Computed values

| Compound | Space group | System | Method | Result |
|---|---|---|---|---|
| tetragonal KCuCl2 | I-42d | +1.5% biaxial strain in the (001) plane | r2SCAN+D4 | E_strained − E_unstrained 1.976 meV per atom; direction-averaged in-plane stress σip (positive for tension) 0.885 GPa |
| tetragonal WGe2 | I4/mmm | +1.5% uniaxial strain along [100] | PET-OMAD-S (machine-learned potential) | E_strained − E_unstrained 2.995 meV per atom; uniaxial stress σ (positive in tension) 4.218 GPa |